DFT results

## the reaction Mo((CH3)3CN)2(N(CH3)2)2(g) + 6 N2H4(g) → Mo(s) + 12 HCN(g) + 21 H2(g) + 2 N2(g)
ωB97M-V with measured sublimation enthalpies results
remark: this method missed its lab check
ΔrH(298 K): 12.88 eV

## reaction Ru(cymene)(chd)(g) + (CH3)3CNH2(g) → Ru(s) + C6H6(g) + 13/2 C2H4(g) + HCN(g), chd: 1,3-cyclohexadiene, cymene: p-cymene
ωB97M-V with measured sublimation enthalpies results
remark: this method missed its lab check
ΔrH(298 K): 5.42 eV

## reaction Rh(EtCp)(cod)(g) + 30 H2O(g) → Rh(s) + 15 CO2(g) + 81/2 H2(g), cod: 1,5-cyclooctadiene
ωB97M(2) with measured sublimation enthalpies results
remark: the same calculation in ωB97M-V missed its lab check
ΔrH(298 K): 12.61 eV